Calculated properties

ordered AlSe0.5S0.5 (R3m)
functional: PBE+D3(BJ)
lowest optical phonon at the zone centre (negative if imaginary): 73.44 cm⁻¹
mean electronic relative permittivity: 6.412

HfTa2Nb4N7 (Cm)
functional: DFT (PBE)
lattice constant a: 10.37 Å
lattice constant b: 3.104 Å
lattice constant c: 9.585 Å
density: 10.93 g/cm³
mean distance to the nearest neighbour: 2.184 Å
β of the conventional cell: 95.70 °

tungsten mononitride (P6_3/mmc), at 8 GPa
functional: DFT (PBE)
computed band gap: 0.00 eV

ordered Sn0.5Si0.5O2 (P6_3)
functional: DFT-LDA
electron effective mass: 0.57 m_e

CaCu5-type YCu5
functional: WC
density of states within about 0.2 eV of the Fermi level: 0.561 states/eV per atom

La2Au3Sb (Pmm2), +1% biaxial strain in the (001) plane, other dimensions held
functional: DFT (PBE)
mean distance to the nearest neighbour: 2.952 Å
shortest distance from Sb to its first shell of neighbours: 2.764 Å
longest distance from Sb to its first shell of neighbours: 2.795 Å

CdZnSSe (Pmm2), +0.8% biaxial strain in the (001) plane
functional: Stillinger-Weber (force field)
volume: 23.9 Å³/atom

BiSb3Se6, ultrathin sheet
functional: DFT (PBE)
formation energy: -0.29 eV/atom